First-principles data

BaNiSnGe2 (space group I4mm) | SevenNet-0 (machine-learned potential) | min. optical phonon freq. at Γ (imag. as negative): 64.95 1/cm
anti-ReO3 copper nitride, As dopant on a Cu site (As(Cu)), 1 in every 24 substituted | SCAN+rVV10 (remark: doubtful: it includes the strain energy of another functional's geometry) | substitution energy E_sub: 2.31 eV